{"compound": "BaRuO4", "space_group": "P21/c", "system": "N substituting for O (site 4 of 4), 1 in 16", "method": "r²SCAN", "substitutional energy [eV]": 2.96}